[r2SCAN] amorphous In-Ga-O with In:Ga = 2:1, In atom (with a share of the trapped electrons; neighbours O at 2.07, 2.17, 2.21 and 2.59 Å; nearest metal In at 2.76 Å; 4.67 Å from the defect) at interstitial H (charge -1; as a hydroxyl; nearest metals Ga at 2.5 Å, In at 2.5 Å, In at 2.9 Å, In at 2.9 Å and Ga at 2.9 Å) (remark: such values missed their lab check, which had only other elements; a learned potential made the glass; metals trap two of the electrons, and in HSE06 such forms are almost never as stable as charge +1; includes a lasting rearrangement of the glass): quadrupole coupling C_Q of ¹¹⁵In = -366 MHz, field-gradient asymmetry η = 0.61
[LAK on r²SCAN geometries] amorphous In-Zn oxide (In:Zn = 5:1), In atom (bonded to 5 O; to 6 O without the defect; 3.30 Å from the defect) at interstitial H (charge -1; as H on metal; nearest metals Zn at 1.7 Å, In at 2.2 Å, In at 2.4 Å, Zn at 3.1 Å and In at 3.1 Å) (remark: such values missed their lab check, which had only other elements; a learned potential made the glass; usually not the lowest form at this charge; includes a lasting rearrangement of the glass; the sign means little, as η is near 1): quadrupole coupling C_Q of ¹¹⁵In = -240 MHz